Computed values

amorphous InGaZnO4 (cooled at 270 K/ps), O atom (bonded to 1 In, 1 Ga and 1 Zn at 1.83 to 2.07 Å) (the higher in coupling of 2 such), defect-free, quenched sample 1 / DFT (r2SCAN) (remark: such values missed their lab check; a learned potential made the glass; the sign means little, as η is near 1) / quadrupole coupling C_Q of ¹⁷O 4.88 MHz / field-gradient asymmetry η 0.93